## Ir(cyclo[C(CHCH3)CHCHCHCH])(chd) adsorbed on Ir(211), chd: 1,3-cyclohexadiene
rev-vdW-DF2 results
nearest-neighbour distance from adsorbate Ir to surface Ir: 2.69 angstrom
shortest C–Ir bond length between adsorbate and surface: 2.14 angstrom
r_max(C–C), adsorbate-internal bonds: 1.54 angstrom
max. Ir-C bond length (adsorbate): 2.18 angstrom